Relaxed structures from a DFT study of these cases:
- tetrakis(ethylmethylamido)hafnium adsorbed on 4H-SiC(0001), with one H on each top Si atom
- the reaction Si-H* + Hf(NEtMe)4 → Si-Hf(NEtMe)3* + HNEtMe (Hf(NEtMe)4 = tetrakis(ethylmethylamido)hafnium) on 4H-SiC(0001), with one H on each top Si atom
- the reaction Si-H* + Hf(NEtMe)4 → Si-NEtMe* + HfH(NEtMe)3 (Hf(NEtMe)4 = tetrakis(ethylmethylamido)hafnium) on 4H-SiC(0001), with one H on each top Si atom

They can include metastable forms and reference structures, such as a clean host or a free molecule. Learned potentials proposed many of the starting structures, and made any amorphous part.

A slab (C88H70HfN4Si76), relaxed in r2SCAN+rVV10 with the first 57 atoms held:
239
Lattice="13.4033 0 0 -6.7016 11.6076 0 0 0 32.5" pbc="T T F"
H 0 0 6
H 5.291 0.611 6
H 10.582 1.222 6
H 2.469 1.833 6
H 7.76 2.444 6
H -0.353 3.055 6
H 4.938 3.666 6
H 10.229 4.276 6
H 2.116 4.887 6
H 7.407 5.498 6
H -0.705 6.109 6
H 4.585 6.72 6
H -3.527 7.331 6
H 1.764 7.942 6
H 7.054 8.553 6
H -1.058 9.164 6
H 4.233 9.775 6
H -3.88 10.386 6
H 1.411 10.997 6
C 0 0 7.098
C 5.291 0.611 7.098
C 10.582 1.222 7.098
C 2.469 1.833 7.098
C 7.76 2.444 7.098
C -0.353 3.055 7.098
C 4.938 3.666 7.098
C 10.229 4.276 7.098
C 2.116 4.887 7.098
C 7.407 5.498 7.098
C -0.705 6.109 7.098
C 4.585 6.72 7.098
C -3.527 7.331 7.098
C 1.764 7.942 7.098
C 7.054 8.553 7.098
C -1.058 9.164 7.098
C 4.233 9.775 7.098
C -3.88 10.386 7.098
C 1.411 10.997 7.098
Si 3.527 0.407 7.729
Si 8.818 1.018 7.729
Si 0.705 1.629 7.729
Si 5.996 2.24 7.729
Si 11.287 2.851 7.729
Si 3.174 3.462 7.729
Si 8.465 4.073 7.729
Si 0.353 4.684 7.729
Si 5.644 5.295 7.729
Si -2.469 5.906 7.729
Si 2.822 6.517 7.729
Si 8.113 7.128 7.729
Si 0 7.738 7.729
Si 5.291 8.349 7.729
Si -2.822 8.96 7.729
Si 2.469 9.571 7.729
Si -5.644 10.182 7.729
Si -0.353 10.793 7.729
Si 4.938 11.404 7.729
C 3.527 0.407 9.617
C 8.818 1.018 9.617
C 0.705 1.629 9.617
C 5.996 2.24 9.617
C 11.287 2.851 9.617
C 3.174 3.462 9.617
C 8.465 4.073 9.617
C 0.353 4.684 9.617
C 5.644 5.295 9.617
C -2.469 5.906 9.617
C 2.822 6.517 9.617
C 8.113 7.128 9.616
C 0 7.739 9.616
C 5.291 8.349 9.617
C -2.822 8.96 9.617
C 2.469 9.571 9.617
C -5.644 10.182 9.617
C -0.353 10.793 9.617
C 4.938 11.404 9.617
Si 0 0 10.246
Si 5.291 0.611 10.246
Si 10.582 1.222 10.246
Si 2.469 1.833 10.245
Si 7.76 2.443 10.246
Si -0.353 3.054 10.245
Si 4.938 3.666 10.246
Si 10.228 4.276 10.245
Si 2.116 4.888 10.246
Si 7.407 5.498 10.245
Si -0.705 6.109 10.245
Si 4.585 6.72 10.246
Si -3.527 7.331 10.245
Si 1.763 7.942 10.245
Si 7.055 8.553 10.245
Si -1.058 9.164 10.245
Si 4.233 9.775 10.245
Si -3.88 10.386 10.246
Si 1.411 10.997 10.246
C 0 0 12.13
C 5.291 0.611 12.13
C 10.582 1.222 12.13
C 2.469 1.833 12.128
C 7.76 2.443 12.129
C -0.352 3.054 12.128
C 4.938 3.666 12.13
C 10.228 4.276 12.128
C 2.117 4.888 12.129
C 7.407 5.498 12.128
C -0.705 6.11 12.128
C 4.585 6.72 12.129
C -3.528 7.331 12.128
C 1.763 7.942 12.129
C 7.055 8.553 12.128
C -1.058 9.164 12.129
C 4.232 9.775 12.128
C -3.88 10.386 12.13
C 1.411 10.997 12.13
Si 1.764 0.204 12.765
Si 7.054 0.815 12.765
Si 12.346 1.426 12.766
Si 4.232 2.036 12.764
Si 9.524 2.647 12.764
Si 1.412 3.258 12.763
Si 6.702 3.869 12.763
Si -1.411 4.48 12.76
Si 3.88 5.091 12.766
Si 9.17 5.702 12.763
Si 1.058 6.313 12.764
Si 6.349 6.924 12.763
Si -1.764 7.535 12.762
Si 3.527 8.146 12.763
Si -4.585 8.757 12.764
Si 0.705 9.368 12.764
Si 5.996 9.978 12.762
Si -2.116 10.589 12.765
Si 3.175 11.201 12.764
C -1.413 4.48 14.648
C 1.764 0.204 14.657
C 7.054 0.815 14.658
C 12.347 1.427 14.66
C 4.232 2.036 14.656
C 9.524 2.647 14.657
C 1.412 3.259 14.653
C 6.703 3.869 14.654
C 3.88 5.092 14.661
C 9.17 5.702 14.655
C 1.057 6.312 14.656
C 6.35 6.924 14.654
C -1.764 7.535 14.653
C 3.527 8.146 14.654
C -4.585 8.757 14.657
C 0.706 9.367 14.656
C 5.995 9.977 14.653
C -2.116 10.589 14.658
C 3.175 11.201 14.656
Si 5.29 0.612 15.274
Si 10.582 1.222 15.274
Si 2.468 1.835 15.275
Si 7.76 2.444 15.273
Si -0.351 3.06 15.272
Si 4.94 3.664 15.271
Si 10.23 4.277 15.27
Si 2.114 4.886 15.276
Si 7.407 5.498 15.271
Si -0.709 6.107 15.265
Si 4.587 6.724 15.271
Si -3.527 7.331 15.272
Si 1.764 7.941 15.271
Si 7.054 8.553 15.271
Si -1.058 9.162 15.273
Si 4.232 9.775 15.271
Si -3.88 10.386 15.274
Si 1.411 10.997 15.273
Si -6.701 11.605 15.271
H 5.289 0.614 16.765
H 10.579 1.217 16.765
H 2.467 1.84 16.766
H 7.76 2.447 16.764
H -0.341 3.091 16.76
H 4.949 3.653 16.761
H 10.231 4.282 16.76
H 2.103 4.877 16.768
H 7.405 5.498 16.763
H -0.723 6.099 16.753
H 4.594 6.74 16.76
H -3.523 7.328 16.764
H 1.767 7.94 16.762
H 7.052 8.553 16.762
H -1.056 9.158 16.764
H 4.233 9.773 16.762
H -3.88 10.387 16.765
H 1.412 10.995 16.764
H 6.701 11.59 16.76
H 0.049 1.587 18.384
H 11.443 2.911 18.446
H 4.088 5.076 18.363
H 0.7 6.081 18.629
H 3.96 2.728 19.039
H -0.617 7.189 19.012
H -1.956 5.328 19.073
H 2.995 6.245 19.11
H 1.069 7.711 19.209
C 3.651 5.397 19.32
C 0.381 6.861 19.34
C 0.191 1.853 19.441
C -1.759 3.214 19.487
H 1.266 1.794 19.639
H 9.945 4.534 19.557
N -0.334 3.172 19.743
C -2.382 4.573 19.738
N 2.918 4.317 19.95
H 4.475 5.776 19.94
H -0.3 1.07 20.041
C 3.708 3.098 20.049
H 11.139 2.458 20.113
H 5.703 3.919 20.379
H 3.096 2.322 20.521
Hf 0.996 4.425 20.671
N 0.375 6.361 20.702
H -2.221 4.902 20.768
H 5.491 2.266 20.947
C 4.998 3.236 20.856
H -1.17 7.603 21.369
H 0.441 8.293 21.499
C -0.125 7.356 21.624
H 4.784 3.61 21.859
H -0.292 2.065 22.263
N 1.067 3.613 22.531
H 2.736 4.814 22.967
C 0.24 2.554 23.084
C -0.045 6.911 23.071
H -0.595 5.982 23.228
C 2.098 4.065 23.448
H 0.992 6.737 23.365
H 0.885 1.789 23.546
H -1.494 3.719 23.649
H -0.462 7.676 23.728
H 2.748 3.233 23.762
C -0.783 3.032 24.113
H 1.689 4.527 24.356
H 12.061 2.187 24.521
H -0.306 3.549 24.947

A slab (C88H70HfN4Si76), relaxed in r2SCAN+rVV10 with the first 57 atoms held:
239
Lattice="13.4033 0 0 -6.7016 11.6076 0 0 0 32.5" pbc="T T F"
H 0 0 6
H 5.291 0.611 6
H 10.582 1.222 6
H 2.469 1.833 6
H 7.76 2.444 6
H -0.353 3.055 6
H 4.938 3.666 6
H 10.229 4.276 6
H 2.116 4.887 6
H 7.407 5.498 6
H -0.705 6.109 6
H 4.585 6.72 6
H -3.527 7.331 6
H 1.764 7.942 6
H 7.054 8.553 6
H -1.058 9.164 6
H 4.233 9.775 6
H -3.88 10.386 6
H 1.411 10.997 6
C 0 0 7.098
C 5.291 0.611 7.098
C 10.582 1.222 7.098
C 2.469 1.833 7.098
C 7.76 2.444 7.098
C -0.353 3.055 7.098
C 4.938 3.666 7.098
C 10.229 4.276 7.098
C 2.116 4.887 7.098
C 7.407 5.498 7.098
C -0.705 6.109 7.098
C 4.585 6.72 7.098
C -3.527 7.331 7.098
C 1.764 7.942 7.098
C 7.054 8.553 7.098
C -1.058 9.164 7.098
C 4.233 9.775 7.098
C -3.88 10.386 7.098
C 1.411 10.997 7.098
Si 3.527 0.407 7.729
Si 8.818 1.018 7.729
Si 0.705 1.629 7.729
Si 5.996 2.24 7.729
Si 11.287 2.851 7.729
Si 3.174 3.462 7.729
Si 8.465 4.073 7.729
Si 0.353 4.684 7.729
Si 5.644 5.295 7.729
Si -2.469 5.906 7.729
Si 2.822 6.517 7.729
Si 8.113 7.128 7.729
Si 0 7.738 7.729
Si 5.291 8.349 7.729
Si -2.822 8.96 7.729
Si 2.469 9.571 7.729
Si -5.644 10.182 7.729
Si -0.353 10.793 7.729
Si 4.938 11.404 7.729
C 3.527 0.407 9.617
C 8.818 1.019 9.617
C 0.705 1.629 9.617
C 5.996 2.24 9.617
C 11.287 2.851 9.617
C 3.175 3.462 9.617
C 8.465 4.073 9.617
C 0.353 4.684 9.617
C 5.644 5.295 9.617
C -2.469 5.905 9.617
C 2.822 6.516 9.617
C 8.112 7.127 9.617
C 0 7.738 9.616
C 5.291 8.349 9.617
C -2.822 8.96 9.616
C 2.469 9.571 9.617
C -5.644 10.182 9.617
C -0.353 10.793 9.617
C 4.938 11.404 9.617
Si 0 0 10.246
Si 5.291 0.611 10.246
Si 10.582 1.222 10.246
Si 2.469 1.833 10.245
Si 7.76 2.444 10.246
Si -0.353 3.054 10.246
Si 4.938 3.666 10.246
Si 10.229 4.276 10.246
Si 2.117 4.887 10.246
Si 7.407 5.498 10.246
Si -0.705 6.109 10.245
Si 4.586 6.72 10.246
Si -3.528 7.331 10.245
Si 1.764 7.942 10.245
Si 7.054 8.553 10.246
Si -1.058 9.164 10.244
Si 4.233 9.775 10.245
Si -3.88 10.386 10.245
Si 1.411 10.997 10.245
C 0 0 12.129
C 5.291 0.611 12.13
C 10.581 1.222 12.13
C 2.469 1.833 12.129
C 7.76 2.444 12.13
C -0.353 3.055 12.129
C 4.938 3.665 12.13
C 10.229 4.276 12.13
C 2.116 4.887 12.129
C 7.407 5.498 12.13
C -0.705 6.109 12.128
C 4.586 6.72 12.129
C -3.528 7.331 12.127
C 1.764 7.942 12.128
C 7.054 8.553 12.129
C -1.058 9.164 12.127
C 4.233 9.775 12.129
C -3.88 10.386 12.129
C 1.411 10.997 12.128
Si 1.763 0.204 12.762
Si 7.055 0.814 12.764
Si 12.345 1.426 12.764
Si 4.232 2.036 12.764
Si 9.523 2.648 12.765
Si 1.411 3.258 12.764
Si 6.702 3.869 12.764
Si -1.411 4.48 12.764
Si 3.88 5.091 12.765
Si 9.171 5.702 12.764
Si 1.058 6.313 12.763
Si 6.349 6.924 12.764
Si -1.764 7.535 12.759
Si 3.528 8.145 12.762
Si -4.586 8.756 12.762
Si 0.706 9.368 12.76
Si 5.996 9.978 12.764
Si -2.116 10.589 12.764
Si 3.174 11.2 12.764
C -1.764 7.535 14.647
C 0.707 9.368 14.65
C 1.763 0.204 14.653
C 7.055 0.814 14.656
C 12.345 1.426 14.657
C 4.233 2.036 14.657
C 9.523 2.648 14.658
C 1.411 3.258 14.657
C 6.702 3.869 14.657
C -1.411 4.48 14.656
C 3.88 5.091 14.658
C 9.171 5.702 14.657
C 1.058 6.313 14.655
C 6.349 6.924 14.657
C 3.529 8.145 14.653
C -4.586 8.756 14.654
C 5.996 9.978 14.656
C -2.116 10.588 14.66
C 3.174 11.2 14.658
Si 0 0 15.272
Si 5.291 0.611 15.272
Si 10.581 1.222 15.274
Si 2.469 1.832 15.272
Si 7.76 2.443 15.274
Si -0.353 3.055 15.273
Si 4.938 3.665 15.274
Si 10.23 4.277 15.275
Si 2.115 4.888 15.274
Si 7.407 5.498 15.274
Si -0.708 6.112 15.269
Si 4.585 6.72 15.273
Si -3.525 7.332 15.269
Si 1.765 7.943 15.268
Si 7.055 8.553 15.272
Si -1.054 9.159 15.267
Si 4.232 9.774 15.272
Si -3.883 10.385 15.269
Si 1.41 10.995 15.273
H 0.003 0 16.763
H 5.293 0.615 16.763
H 10.581 1.221 16.764
H 2.47 1.828 16.764
H 7.758 2.438 16.764
H -0.353 3.056 16.764
H 4.939 3.664 16.764
H 10.232 4.28 16.766
H 2.115 4.887 16.765
H 7.405 5.494 16.764
H -0.721 6.127 16.758
H 4.584 6.723 16.765
H -3.515 7.336 16.761
H 1.768 7.95 16.756
H 7.058 8.557 16.763
H -1.037 9.138 16.756
H 4.232 9.77 16.763
H -3.9 10.387 16.757
H 1.404 10.99 16.764
H 0.853 6.557 18.43
H -1.977 10.438 18.369
H -0.874 4.942 18.702
H 8.317 6.972 18.669
H -2.951 9.031 18.765
H 0.517 8.98 18.942
H 5.88 0.549 19.234
C -2.599 9.997 19.159
H 6.764 7.561 19.287
H 2.189 8.482 19.251
H -3.49 10.637 19.274
C 0.742 6.896 19.473
C 7.68 7.028 19.554
C 1.152 8.353 19.571
C -0.956 5.249 19.755
H 7.402 6.01 19.833
N -0.61 6.649 19.932
H 0.47 11.215 19.988
H -1.984 5.052 20.067
H 1.448 6.276 20.055
C 6.291 0.219 20.19
H -0.29 4.59 20.334
H -4.775 8.77 20.379
N -1.89 9.813 20.407
H 1.073 8.722 20.599
H 6.61 1.112 20.733
C 8.416 7.741 20.686
Hf -1.85 7.875 21.021
C -1.439 11.051 21.013
H 9.093 5.044 21.14
N -3.741 7.105 21.073
H 4.398 0.102 21.205
H 7.75 7.813 21.562
C 9.466 5.854 21.781
H -1.005 10.809 21.988
H -2.994 5.509 22.219
H 0.718 6.851 22.326
H 8.751 5.972 22.611
N -1.035 7.864 22.896
H -3.022 9.758 23.058
C 0.256 7.284 23.214
H -3.738 8.213 23.533
H 0.946 8.036 23.626
C -3.038 8.993 23.84
H 0.165 6.486 23.966
C -1.651 8.422 24.087
H -1.001 9.213 24.499
H -3.424 9.458 24.749
H -1.714 7.651 24.873

A slab (C85H61HfN3Si76), relaxed in r2SCAN+rVV10 with the first 57 atoms held:
226
Lattice="13.4033 0 0 -6.7016 11.6076 0 0 0 32.5" pbc="T T F"
H 0 0 6
H 5.291 0.611 6
H 10.582 1.222 6
H 2.469 1.833 6
H 7.76 2.444 6
H -0.353 3.055 6
H 4.938 3.666 6
H 10.229 4.276 6
H 2.116 4.887 6
H 7.407 5.498 6
H -0.705 6.109 6
H 4.585 6.72 6
H -3.527 7.331 6
H 1.764 7.942 6
H 7.054 8.553 6
H -1.058 9.164 6
H 4.233 9.775 6
H -3.88 10.386 6
H 1.411 10.997 6
C 0 0 7.098
C 5.291 0.611 7.098
C 10.582 1.222 7.098
C 2.469 1.833 7.098
C 7.76 2.444 7.098
C -0.353 3.055 7.098
C 4.938 3.666 7.098
C 10.229 4.276 7.098
C 2.116 4.887 7.098
C 7.407 5.498 7.098
C -0.705 6.109 7.098
C 4.585 6.72 7.098
C -3.527 7.331 7.098
C 1.764 7.942 7.098
C 7.054 8.553 7.098
C -1.058 9.164 7.098
C 4.233 9.775 7.098
C -3.88 10.386 7.098
C 1.411 10.997 7.098
Si 3.527 0.407 7.729
Si 8.818 1.018 7.729
Si 0.705 1.629 7.729
Si 5.996 2.24 7.729
Si 11.287 2.851 7.729
Si 3.174 3.462 7.729
Si 8.465 4.073 7.729
Si 0.353 4.684 7.729
Si 5.644 5.295 7.729
Si -2.469 5.906 7.729
Si 2.822 6.517 7.729
Si 8.113 7.128 7.729
Si 0 7.738 7.729
Si 5.291 8.349 7.729
Si -2.822 8.96 7.729
Si 2.469 9.571 7.729
Si -5.644 10.182 7.729
Si -0.353 10.793 7.729
Si 4.938 11.404 7.729
C 3.527 0.408 9.617
C 8.818 1.017 9.617
C 0.706 1.629 9.616
C 5.996 2.241 9.617
C 11.287 2.851 9.616
C 3.174 3.463 9.618
C 8.465 4.073 9.616
C 0.353 4.684 9.618
C 5.643 5.295 9.617
C -2.469 5.906 9.617
C 2.821 6.517 9.617
C 8.113 7.128 9.616
C 0 7.739 9.616
C 5.291 8.349 9.617
C -2.821 8.96 9.618
C 2.469 9.57 9.616
C -5.643 10.182 9.617
C -0.353 10.793 9.617
C 4.938 11.404 9.616
Si 0 0 10.244
Si 5.291 0.611 10.244
Si 10.582 1.222 10.244
Si 2.469 1.833 10.245
Si 7.76 2.443 10.244
Si -0.352 3.055 10.244
Si 4.937 3.667 10.246
Si 10.228 4.277 10.244
Si 2.116 4.89 10.249
Si 7.407 5.498 10.244
Si -0.704 6.111 10.247
Si 4.584 6.72 10.247
Si -3.527 7.331 10.245
Si 1.762 7.942 10.248
Si 7.054 8.553 10.244
Si -1.056 9.163 10.248
Si 4.232 9.774 10.245
Si -3.88 10.386 10.245
Si 1.411 10.994 10.248
C 0 0 12.128
C 5.291 0.611 12.127
C 10.582 1.223 12.127
C 2.469 1.833 12.13
C 7.76 2.443 12.127
C -0.351 3.054 12.128
C 4.937 3.666 12.132
C 10.228 4.276 12.127
C 2.116 4.891 12.135
C 7.407 5.498 12.128
C -0.704 6.111 12.13
C 4.583 6.721 12.131
C -3.528 7.331 12.128
C 1.762 7.942 12.127
C 7.055 8.553 12.127
C -1.054 9.163 12.133
C 4.231 9.774 12.126
C -3.88 10.386 12.129
C 1.411 10.993 12.132
Si 1.764 0.204 12.763
Si 7.055 0.813 12.76
Si 12.345 1.426 12.761
Si 4.233 2.035 12.761
Si 9.524 2.647 12.761
Si 1.411 3.261 12.763
Si 6.703 3.869 12.76
Si -1.411 4.48 12.758
Si 3.879 5.093 12.768
Si 9.171 5.702 12.761
Si 1.06 6.323 12.778
Si 6.348 6.925 12.76
Si -1.763 7.535 12.761
Si 3.516 8.146 12.77
Si -4.586 8.757 12.761
Si 0.713 9.359 12.784
Si 5.995 9.978 12.759
Si -2.114 10.588 12.761
Si 3.176 11.2 12.759
C 7.054 0.816 14.649
C -1.414 4.475 14.645
C 3.518 8.147 14.649
C 3.178 11.2 14.648
C 1.764 0.204 14.658
C 12.346 1.425 14.655
C 4.233 2.035 14.654
C 9.523 2.646 14.656
C 1.411 3.258 14.659
C 6.704 3.87 14.653
C 3.88 5.095 14.672
C 9.171 5.701 14.656
C 1.056 6.32 14.665
C 6.353 6.925 14.652
C -1.765 7.535 14.653
C -4.585 8.757 14.655
C 0.714 9.36 14.678
C 5.998 9.979 14.651
C -2.117 10.59 14.653
Si 5.294 0.609 15.265
Si 10.581 1.217 15.267
Si 2.47 1.834 15.271
Si 7.759 2.442 15.266
Si -0.356 3.056 15.266
Si 4.942 3.662 15.265
Si 10.231 4.275 15.266
Si 2.104 4.898 15.262
Si 7.406 5.499 15.268
Si -0.706 6.104 15.261
Si 4.583 6.743 15.253
Si -3.525 7.332 15.267
Si 7.054 8.555 15.267
Si -1.052 9.164 15.259
Si 4.229 9.765 15.254
Si -3.878 10.385 15.269
Si 1.413 10.995 15.262
Si 6.7 11.606 15.268
Si 1.773 7.935 15.449
H -0.743 6.086 16.744
H 4.588 6.799 16.747
H 4.227 9.752 16.742
H 1.438 11.036 16.744
H 5.296 0.607 16.758
H 10.581 1.214 16.76
H 2.474 1.837 16.763
H 7.756 2.44 16.759
H -0.359 3.06 16.759
H 4.963 3.63 16.755
H 10.238 4.277 16.759
H 2.089 4.907 16.761
H 7.401 5.498 16.761
H -3.531 7.333 16.759
H 7.05 8.554 16.76
H -1.081 9.169 16.751
H -3.874 10.383 16.761
H 6.697 11.604 16.761
H 3.991 5.159 17.955
Hf 1.911 7.759 18.371
H 0.101 10.045 18.448
H -0.667 5.003 18.726
H -1.914 6.952 18.746
H 4.649 10.63 18.683
H -1.165 8.53 18.777
H 1.031 11.459 18.901
H 1.08 5.022 18.985
C 4.045 5.402 19.012
N 0.164 6.928 18.958
C -1.127 7.542 19.238
N 2.044 9.622 19.16
C 0.826 10.417 19.178
C 0.144 5.503 19.274
H 5.105 5.538 19.261
N 3.248 6.572 19.309
H 4.681 8.967 19.276
H 3.68 4.527 19.572
C 4.477 10.003 19.559
C 3.054 10.172 20.066
H 0.342 10.417 20.166
H 2.855 11.243 20.196
H -0.011 5.315 20.343
H 5.194 10.29 20.331
C 3.011 6.721 20.749
C -1.443 7.68 20.725
H 2.301 7.547 20.911
H -2.39 8.207 20.861
H 2.509 5.817 21.129
H 2.956 9.726 21.069
H -1.53 6.711 21.217
H 4.793 7.866 21.234
H -0.658 8.249 21.23
H 4.949 6.133 21.531
C 4.263 6.979 21.581
H 3.993 7.126 22.628

A slab (C85H61HfN3Si76), relaxed in r2SCAN+rVV10 with the first 57 atoms held:
226
Lattice="13.4033 0 0 -6.7016 11.6076 0 0 0 32.5" pbc="T T F"
H 0 0 6
H 5.291 0.611 6
H 10.582 1.222 6
H 2.469 1.833 6
H 7.76 2.444 6
H -0.353 3.055 6
H 4.938 3.666 6
H 10.229 4.276 6
H 2.116 4.887 6
H 7.407 5.498 6
H -0.705 6.109 6
H 4.585 6.72 6
H -3.527 7.331 6
H 1.764 7.942 6
H 7.054 8.553 6
H -1.058 9.164 6
H 4.233 9.775 6
H -3.88 10.386 6
H 1.411 10.997 6
C 0 0 7.098
C 5.291 0.611 7.098
C 10.582 1.222 7.098
C 2.469 1.833 7.098
C 7.76 2.444 7.098
C -0.353 3.055 7.098
C 4.938 3.666 7.098
C 10.229 4.276 7.098
C 2.116 4.887 7.098
C 7.407 5.498 7.098
C -0.705 6.109 7.098
C 4.585 6.72 7.098
C -3.527 7.331 7.098
C 1.764 7.942 7.098
C 7.054 8.553 7.098
C -1.058 9.164 7.098
C 4.233 9.775 7.098
C -3.88 10.386 7.098
C 1.411 10.997 7.098
Si 3.527 0.407 7.729
Si 8.818 1.018 7.729
Si 0.705 1.629 7.729
Si 5.996 2.24 7.729
Si 11.287 2.851 7.729
Si 3.174 3.462 7.729
Si 8.465 4.073 7.729
Si 0.353 4.684 7.729
Si 5.644 5.295 7.729
Si -2.469 5.906 7.729
Si 2.822 6.517 7.729
Si 8.113 7.128 7.729
Si 0 7.738 7.729
Si 5.291 8.349 7.729
Si -2.822 8.96 7.729
Si 2.469 9.571 7.729
Si -5.644 10.182 7.729
Si -0.353 10.793 7.729
Si 4.938 11.404 7.729
C 3.527 0.407 9.616
C 8.817 1.017 9.617
C 0.706 1.629 9.616
C 5.996 2.241 9.617
C 11.287 2.851 9.616
C 3.174 3.462 9.618
C 8.465 4.073 9.615
C 0.353 4.684 9.617
C 5.643 5.295 9.617
C -2.468 5.906 9.617
C 2.821 6.517 9.617
C 8.113 7.127 9.617
C 0.001 7.739 9.617
C 5.291 8.349 9.617
C -2.821 8.96 9.617
C 2.469 9.571 9.617
C -5.643 10.182 9.616
C -0.353 10.793 9.617
C 4.938 11.403 9.617
Si 0 0 10.244
Si 5.291 0.611 10.244
Si 10.581 1.222 10.245
Si 2.469 1.833 10.244
Si 7.76 2.444 10.244
Si -0.352 3.055 10.243
Si 4.938 3.667 10.245
Si 10.228 4.277 10.243
Si 2.116 4.889 10.248
Si 7.407 5.498 10.244
Si -0.704 6.111 10.247
Si 4.583 6.721 10.248
Si -3.526 7.331 10.245
Si 1.763 7.942 10.248
Si 7.054 8.553 10.244
Si -1.056 9.163 10.248
Si 4.231 9.774 10.247
Si -3.88 10.386 10.244
Si 1.411 10.994 10.248
C 0 -0.001 12.128
C 5.29 0.611 12.127
C 10.581 1.222 12.129
C 2.469 1.833 12.128
C 7.76 2.444 12.127
C -0.353 3.054 12.125
C 4.937 3.666 12.131
C 10.228 4.276 12.127
C 2.116 4.89 12.132
C 7.408 5.498 12.127
C -0.703 6.111 12.131
C 4.583 6.721 12.131
C -3.527 7.331 12.129
C 1.764 7.942 12.128
C 7.055 8.554 12.126
C -1.055 9.163 12.132
C 4.231 9.773 12.13
C -3.879 10.386 12.128
C 1.411 10.994 12.132
Si 1.764 0.203 12.762
Si 7.054 0.814 12.758
Si 12.345 1.425 12.76
Si 4.232 2.037 12.761
Si 9.523 2.647 12.76
Si 1.411 3.26 12.759
Si 6.701 3.869 12.762
Si -1.41 4.48 12.757
Si 3.878 5.093 12.765
Si 9.171 5.702 12.761
Si 1.062 6.323 12.779
Si 6.348 6.924 12.757
Si -1.762 7.535 12.763
Si 3.517 8.145 12.777
Si -4.584 8.757 12.76
Si 0.713 9.358 12.781
Si 5.994 9.977 12.76
Si -2.114 10.588 12.76
Si 3.174 11.199 12.762
C 7.051 0.819 14.646
C -1.414 4.475 14.644
C 6.355 6.924 14.645
C 1.764 0.203 14.657
C 12.345 1.423 14.654
C 4.231 2.038 14.655
C 9.522 2.647 14.656
C 1.409 3.255 14.651
C 6.701 3.871 14.657
C 3.877 5.094 14.663
C 9.172 5.702 14.656
C 1.059 6.321 14.665
C -1.762 7.535 14.658
C 3.52 8.145 14.662
C -4.583 8.757 14.652
C 0.714 9.359 14.67
C 5.997 9.978 14.654
C -2.117 10.591 14.652
C 3.174 11.2 14.656
Si 5.292 0.612 15.263
Si 10.581 1.22 15.266
Si 2.468 1.834 15.267
Si 7.758 2.441 15.266
Si -0.355 3.055 15.262
Si 4.936 3.668 15.269
Si 10.232 4.276 15.265
Si 2.103 4.893 15.256
Si 7.406 5.501 15.266
Si -0.701 6.102 15.26
Si 4.588 6.733 15.258
Si -3.524 7.332 15.267
Si 7.056 8.552 15.262
Si -1.047 9.167 15.257
Si 4.229 9.765 15.259
Si -3.878 10.385 15.267
Si 1.404 10.995 15.259
Si 6.7 11.606 15.268
Si 1.77 7.938 15.458
H -0.72 6.068 16.742
H 4.62 6.755 16.743
H 1.391 11.027 16.742
H 5.293 0.612 16.756
H 10.586 1.226 16.759
H 2.467 1.839 16.76
H 7.757 2.434 16.76
H -0.356 3.057 16.755
H 4.94 3.659 16.762
H 10.239 4.277 16.759
H 2.077 4.872 16.75
H 7.401 5.506 16.76
H -3.531 7.335 16.761
H 7.064 8.548 16.752
H -1.06 9.184 16.751
H 4.236 9.768 16.755
H -3.876 10.381 16.76
H 6.697 11.604 16.761
H 3.286 5.354 18.305
Hf 1.806 7.924 18.398
H -1.141 8.063 18.491
H 2.542 11.481 18.454
H 4.942 5.751 18.694
H -1.71 6.429 18.689
H 5.596 9.056 18.71
H 0.169 11.461 18.702
H -0.192 4.655 18.838
H 3.489 10.074 18.872
N 0.346 6.682 19.005
N 1.418 9.799 19.02
H -0.68 9.946 19.007
C 3.91 5.851 19.052
C -1.025 7.174 19.12
H 6.282 7.479 19.084
N 3.524 7.243 19.223
C 2.6 10.647 19.169
H 1.478 4.939 19.344
C 0.195 10.531 19.286
C 0.456 5.303 19.445
C 5.757 8.334 19.513
H 3.823 5.295 19.997
C 4.432 7.923 20.145
H 6.414 8.79 20.257
H 0.093 10.798 20.344
H 0.166 5.179 20.495
C -1.449 7.504 20.547
H 10.476 0.1 20.638
H -2.474 7.88 20.56
H 3.937 8.805 20.554
C 2.805 11.211 20.572
H 8.741 0.341 20.815
H 4.622 7.26 21.002
H -0.794 8.267 20.973
H -1.409 6.625 21.191
H 2.765 10.423 21.327
